Calculated properties

PBEsol+DMFT gives ReCrB2 [Amm2] a max. long-lived d moment (PM state) of 0.413 μ_B, a max. d-shell μ_inst of 1.940 μ_B and a quasiparticle mass enhancement 1/Z of 1.305.

optB86b-vdW predicts that VNbMoP₃ [R3, No. 146] has a cell volume per atom of 14.6 A^3/atom.

r²SCAN predicts that ScZrN₂ [R-3m, No. 166] (remark: without LO-TO splitting) has a highest-frequency Γ mode without LO–TO splitting of 582 1/cm.

SG4 predicts that AgIn₃ [P4/mmm, No. 123] (remark: doubtful) has a density of electronic states g(E) within roughly 0.2 eV on either side of the Fermi level of 0.343 states/eV per atom.

PBEsol+SOC gives Ba₂MoZnN [P4/mmm, No. 123] a density of electronic states g(E) within roughly 0.2 eV on either side of the Fermi level of 0.885 states/eV per atom, a largest single-site spin moment (m_max) of 1.233 μ_B and a maximum absolute local orbital moment of 0.037 μ_B.

r2SCAN+rVV10 predicts that RbCoF₆ [R-3m, No. 166] has a calculated energy band gap of 0.49 eV.

PET-OMat-S (machine-learned potential) predicts that SrAu₂ZnGa [I-4m2, No. 119] has a modulus of rigidity (Hill average) of 11.88 GPa, a Hill-averaged Young's modulus of 33.49 GPa, an elastic stiffness constant C11 of 72.05 GPa, an elastic stiffness constant C12 of 51.62 GPa, an elastic stiffness constant C13 of 58.02 GPa and an elastic stiffness constant C33 of 76.40 GPa.

GGA-PBEsol gives TaNb5Si4 [P4/m] a ΔE_f of -0.71 eV/atom.

OFR2 gives Lu₂Si₂O₇ [Fd-3m, No. 227] a ΔE_f of -3.19 eV/atom.

HSE06+BSE predicts that AlSiCN [P3m1, No. 156] (ε_biax = -1.2% in the (0001) plane) has a n_BSE(589 nm) of 2.493.

GGA-PBEsol gives Nb3Mo5 [Amm2] a room-temperature resistivity of 5.0 μΩ·cm.

PBEsol+SOC gives Ni2C [Pnnm] a density of electronic states g(E) within roughly 0.2 eV on either side of the Fermi level of 0.250 states/eV per atom.